DFT results

With r2SCAN meta-GGA, we obtain for an O atom (bonded to 2 Ga and 1 Zn at 1.81 to 1.98 Å) in reduced-density amorphous InGaZnO4 (ρ = 4.75 g cm⁻³) (pristine structure from quench run 5) (remark: such values missed their lab check; a learned potential made the glass) a C_Q (e²qQ/h) of ¹⁷O of 5.29 MHz and a quadrupolar asymmetry parameter ηQ of 0.53.